Mn3P in No. 82 by SevenNet-l3i5 (machine-learned potential) -> formation energy from the elements -0.43 eV atom⁻¹
La3Mn2O7 in No. 139 by hybrid DFT (HSE06) (remark: doubtful: differences from other cells or methods may come from unequal k-meshes, smearings or other settings) -> max. atomic spin moment ms 3.875 Bohr magnetons
TlSnBi in No. 107 by MACE-MPA-0 (machine-learned potential) -> wavenumber of the lowest-lying optical phonon at the Brillouin zone centre (negative if imaginary) 35.04 1/cm
SrMnGa3 in Pm-3m by DFT-PBEsol -> incompressibility 69 GPa
CF2OS in No. 14, -2.25% isotropic strain within the (010) plane by HSE06+D3 -> d_max from C to its first coordination shell 1.188 Å
C3H9BrSn in P21/m by r2SCAN+D3(BJ)-ATM -> atomic volume 12.3 Å³/atom
ZnSiP2 in No. 33 by DFT-PBEsol -> absorption edge at α = 10 μm⁻¹ 2.575 eV, R at 589 nm 36.27 %, optical constant n at 589 nm 4.027, extinction coefficient at 589 nm 0.062, optical constant n at 193 nm 1.430, extinction coefficient at 193 nm 2.762 [expt.: ZnSiP2 (I-42d): refractive index 3.31 (at 600 nm, in the basal plane, 300 K)]
SbAl3N4 in No. 8 by DFT (r2SCAN) -> calculated band gap Eg 1.60 eV
double perovskite Ca2LaNbO6 by DFT (r2SCAN) -> average electron effective mass 1.17 m_0
SnPtO4 in No. 65 by SevenNet-l3i5 (machine-learned potential) -> formation energy from the elements -1.02 eV atom⁻¹
Ba3Sr3Pb2SiGe3 in No. 5 by DFT-PBEsol -> atomic volume 32.4 Å³/atom
BaCaAg2As2 in No. 164 by DFT (r2SCAN) -> formation energy from the elements -0.91 eV atom⁻¹
PdHF6 in No. 12, +0.75% isotropic strain within the (001) plane by r2SCAN+D3(BJ) -> d_max from Pd to its first coordination shell 1.939 Å, out-of-plane strain normal to (001) -0.228 %
C6H5I2N in No. 19 by HSEsol+SOC -> calculated minimum direct energy gap 3.737 eV
La3TiO4Cl5 in Pnma, -3% biaxial strain in the (100) plane, other dimensions held by hybrid DFT (HSE06) -> calculated band gap Eg 5.27 eV
CoGe2 in No. 139 by DFT-PBEsol -> incompressibility 136 GPa
rutile SnO2 in No. 136, -1.5% isotropic strain within the (100) plane by DFT (LDA) -> average electron effective mass 0.21 m_0 [expt.: unstrained SnO2 (P42/mnm): electron mass 0.3 m_e (density-of-states)]
InAgS in No. 166 by DFT-PBEsol -> formation energy from the elements 0.01 eV atom⁻¹
Cd2OSe in No. 129 by DFT (LDA) -> near-Fermi-level density of states (DOS, window half-width ≈ 0.2 eV) 0.169 states/eV per atom
TiVGe2Si2 in No. 22 by r2SCAN+SOC -> formation energy from the elements -0.33 eV atom⁻¹
Mo3Se2S2Te2 in No. 8 by rVV10 -> calculated band gap Eg 0.61 eV
W5V2 in No. 139, cell parameters taken from Nb5V2 by DFT (r2SCAN) -> calculated band gap Eg 0.00 eV
Y2CrMoCSi2 in No. 8 by PET-OMat-S (machine-learned potential) -> atomic volume 16.7 Å³/atom
C3Cl6 in No. 2 by SOGGA -> average electron effective mass 2.19 m_0